Computed values

## ordered FeTe$_{1.5}$Se$_{0.5}$ (space group #6), point defect $\mathrm{Ru_{Fe}}$ (next to 2 Se and 4 Te), 1 in 8
DFT-LDA results
calculated highest occupied to lowest unoccupied eigenvalue gap: 0.000 eV

## ordered In$_{0.75}$Ga$_{0.25}$As$_{0.75}$Sb$_{0.25}$ (space group #38), point defect $\mathrm{V_{In}}^{0}$ (next to 4 As), 32-atom cell
DFT (PBEsol) results
calculated highest occupied to lowest unoccupied eigenvalue gap: 0.000 eV

## Cd2AlBiO6 (space group R3), Ag substituting for Cd (site 2 of 2), 1 in 8
hybrid DFT (HSE06) results
calculated highest occupied to lowest unoccupied eigenvalue gap: 1.169 eV
total spin magnetic moment of the cell: 1 Bohr magnetons
maximum site-projected spin moment: 0.505 Bohr magnetons

## SrVP$_{2}$O$_{8}$ (space group #12)
hybrid DFT (HSE06) results
calculated highest occupied to lowest unoccupied eigenvalue gap: 2.787 eV
maximum site-projected spin moment: 0.853 Bohr magnetons

## chalcopyrite magnesium silicon phosphide, point defect $\mathrm{Mo_{Mg}}$, 25% Mo
HISS results
calculated highest occupied to lowest unoccupied eigenvalue gap: 0.949 eV

## Sb2AsS2 (space group C2/m), Pb substituting for As, 1 in 6
SOGGA results
calculated highest occupied to lowest unoccupied eigenvalue gap: 0.000 eV

## In$_{2}$GaSb$_{3}$ (space group #156)
hybrid DFT (HSE06) results
calculated highest occupied to lowest unoccupied eigenvalue gap: 0.000 eV

## Fr$_{2}$TlTaO$_{4}$ (space group #44), point defect $\mathrm{V_{O}}^{0}$ (5-fold site), 32-atom cell
r2SCAN0 results
calculated highest occupied to lowest unoccupied eigenvalue gap: 3.028 eV